PBEsol run on Cu3AgNb4O12 [P1] finished: mixing energy relative to CuNbO₃ and AgNbO₃ in the P21/c structure = 14.05 meV atom⁻¹
optB86b-vdW run on Ag1 Cu1 Nb2 O6 [P2₁] (remark: doubtful: it includes the strain energy of another functional's geometry) finished: mixing energy relative to CuNbO₃ and AgNbO₃ in the P21/c structure = 20.75 meV atom⁻¹